Computed values

When Sr3CaAu2Zn6 in Pm is calculated with r²SCAN, the atomic volume is 23.0 Å^3/atom.
We ran r²SCAN on In3Ga2P4Sb(11-20) surface in R3m, rhombohedral (slab thickness = 8.2 Å) and found that its E_vac − E_CBM is 3.86 eV.
When a neutral Pt-on-Hf antisite in HfZrPtSe6 in P3m1 (36-atom cell, from the pure elements) is calculated with r2SCAN+rVV10, the defect formation enthalpy ΔH_f is 4.19 eV.
We ran r²SCAN on the (110) surface of AuAgCu2 in Pmmm (8.8 Å film) (remark: doubtful) and found that its DOS within ~0.2 eV of E_F is 0.385 states/eV per atom.